Calculated properties

## CuSn3O4 in P4mm, at 3 GPa
PBE results
total magnetic moment per atom: 0.10 μ_B/atom

## LiBaPrTeO6 in F-43m
LDA+U results
remark: doubtful
total magnetic moment per atom: 0.20 μ_B/atom

## CsCo2Ta3O10 in P4/mmm
r²SCAN results
total magnetic moment per atom: 0.38 μ_B/atom

## MnRhAuSn in F-43m, at 15 GPa
PBE results
total magnetic moment per atom: 0.97 μ_B/atom